Computed values

HSE06 gives a C dangling bond (backed by three C) near the interface of SiO2 on diamond(111) (0.9 Å into the diamond from interface 1) (remark: one site in one model; shallow levels aren't counted) a stable charge with the Fermi level at the VBM of diamond of 0.00 e and a stable charge with the Fermi level at the CBM of diamond of -1 e.